Task: estimate the HSE06 result for Mg replacing In in trigonal In3AgPdIrY3 [No. 143] (substitution level 1/9).
Answer: substitution energy E_sub 0.6 eV

Task: estimate the r²SCAN result for Ni replacing Cd in tetragonal CdCu2GeTe4 [No. 121] (substitution level 1/4).
Answer: substitution energy E_sub 1.1 eV

Task: estimate the HSE06 result for Fe substituting for Ru (site 1 of 2) in TiTaRu2 [Cmmm] (1 in 12) (remark: doubtful: it includes the strain energy of another functional's geometry).
Answer: substitution energy E_sub 0.6 eV

Q: What does GGA-PBEsol give for S replacing O (site 3 of 3) in monoclinic Pb2RuLiO6 [No. 14] (substitution level 1/24) (remark: doubtful)?
A: The substitution energy E_sub is 2.2 eV.

Q: What does r2SCAN+D3(BJ)-ATM give for Te substituting for Mg in MgCu2SiS4 [Pmn21] (1 in 4)?
A: The substitution energy E_sub is 5.0 eV.

Task: estimate the r2SCAN+D3(BJ) result for Na replacing Si in wurtzite-derived BeSiN2 (substitution level 1/8).
Answer: substitution energy E_sub 9.4 eV

Q: What does r²SCAN give for Ga replacing Al (12-fold site) in monoclinic Al8Cu4Zr [No. 12] (substitution level 1/16)?
A: The substitution energy E_sub is 0.3 eV.

Q: What does GGA-PBEsol give for Mn replacing Sc in monoclinic InScTe3 [No. 9] (substitution level 1/6) (remark: doubtful: it includes the strain energy of another functional's geometry)?
A: The substitution energy E_sub is 3.2 eV.

Q: What does r²SCAN give for I replacing Se in hexagonal MnNb3Se6 [No. 182] (substitution level 1/24)?
A: The substitution energy E_sub is 0.9 eV.

Q: What does r²SCAN give for Ni replacing Cu in tetragonal CuRh2Nb [No. 123] (substitution level 1/8)?
A: The substitution energy E_sub is -0.3 eV.

Q: What does r²SCAN give for Ba replacing Sr (site 2 of 2) in monoclinic Al3ZnSr2 [No. 8] (substitution level 1/8)?
A: The substitution energy E_sub is 0.2 eV.

Task: estimate the GGA-PBEsol result for Mg replacing Na in cubic OsLaNaH6 [No. 216] (substitution level 1/8).
Answer: substitution energy E_sub 0.9 eV

Q: What does HSE06 give for Ge substituting for O (site 4 of 5) in monoclinic InVO4 [C2/m] (1 in 16)?
A: The substitution energy E_sub is 3.5 eV.

Task: estimate the HSE06 result for Mg replacing Sr in tetragonal AgPdSr2 [No. 123] (substitution level 1/16).
Answer: substitution energy E_sub 0.3 eV

Task: estimate the r²SCAN result for Sn replacing Ga in orthorhombic GaTa5Si2 [No. 69] (substitution level 1/4).
Answer: substitution energy E_sub 1.1 eV

Task: estimate the r²SCAN result for Zn substituting for Al (next to 6 Al, 1 Pt and 7 Rh) in Rh5PtAl6 [C2/m] (1 in 18).
Answer: substitution energy E_sub 0.8 eV

Task: estimate the GGA-PBEsol result for Ga substituting for Zn (site 1 of 2) in Cd4Zn2STe5 [P1] (1 in 6).
Answer: substitution energy E_sub 0.9 eV

Task: estimate the LDA result for As replacing Si (site 1 of 2) in keatite (SiO2) [No. 96] (substitution level 1/12) (remark: doubtful: it includes the strain energy of another functional's geometry).
Answer: substitution energy E_sub 6.7 eV

Task: estimate the r²SCAN result for Ni substituting for Rh in Rh2PdSb [I4/mmm] (1 in 16).
Answer: substitution energy E_sub 0.2 eV

Task: estimate the MACE-MPA-0 (machine-learned potential) result for P replacing N (site 1 of 2) in hexagonal In3BN4 [No. 186] (substitution level 1/16).
Answer: substitution energy E_sub 0.9 eV

Q: What does r²SCAN give for Ru replacing Bi in trigonal Bi2SrO6 [No. 162] (substitution level 1/6)?
A: The substitution energy E_sub is -0.7 eV.

Task: estimate the r²SCAN result for Pd replacing Mg in chalcopyrite MgSiAs2 [No. 122] (substitution level 1/16).
Answer: substitution energy E_sub 1.7 eV

Task: estimate the r²SCAN result for Hf substituting for Ti in Ti3Ni [Pm-3n] (1 in 24).
Answer: substitution energy E_sub 0.3 eV

Q: What does r²SCAN give for B substituting for N (next to 4 Ti and 2 Zr) in ZrTi3N4 [I4/mmm] (1 in 16)?
A: The substitution energy E_sub is 2.6 eV.